Simulation summary

Within DFT-r2SCAN, an ordered substitutional alloy with Mn occupying 1/16 of the Ru sites in Ru [P6_3/mmc, #194] (neutral Ru15Mn cell of symmetry P-6m2) (remark: good to about 1 Å³) is found to have a volume change per Mn atom (from the pure host) of -0.3 Å³.